Computed values

| Crystal | Space group | Case | Theory | Remark | Result |
|---|---|---|---|---|---|
| HfO2 in the polar orthorhombic Pca2_1 phase | - | stress-free | HSE06 | - | theoretical band gap 6.14 eV |
| Cp-covered Mo(111) | - | 1.55 nm² cell | rev-vdW-DF2 | - | work function (0.6 per nm²) 4.07 eV; mean Bader charge per adsorbate (0.6 per nm²) -0.46 e; work function (1.3 per nm²) 3.88 eV; mean Bader charge per adsorbate (1.3 per nm²) -0.67 e; work function (1.9 per nm²) 3.73 eV; mean Bader charge per adsorbate (1.9 per nm²) -0.75 e |
| ZnS | F-43m | intrinsic stacking fault on (111), with 2×10²⁰ free holes per cm³ | PBEsol on r2SCAN geometries | not checked against measurements | fault energy 13.0 mJ/m² |
| single Ge_Ir defect on a site 2.2 Å under the stepped (211) surface of Ir | - | - | BEEF-vdW on rescaled rev-vdW-DF2 geometries | the same calculation in rev-vdW-DF2 missed its lab check on pure metals | substitution energy (Ge taken from solid Ge, Ir returned to solid Ir) 0.09 eV; segregation energy (from the like site 4.6 Å deep, negative if this site is favored) -0.47 eV |